## BaCrS3 (P212121)
r²SCAN results
remark: the magnetic order is undecided
largest local moment: 1.90 μB
volume magnetization μ<sub>0M</sub>: 0.17 T
magnetic energy difference ΔE = E<sub>other</sub> − E<sub>FM</sub> (lowest-energy other order): 1 meV per magnetic atom

## orthorhombic Sr<sub>2</sub>Lu<sub>2</sub>O<sub>5</sub> (#55)
r²SCAN results
formation energy: -3.44 eV atom⁻¹